Calculated properties

Task: estimate the r2SCAN result for Fe–Ga–B glass (68 at.% Fe, 5 at.% Ga and 27 at.% B) (remark: a learned potential made the glass).
Answer: dens. 7.23 g/cm³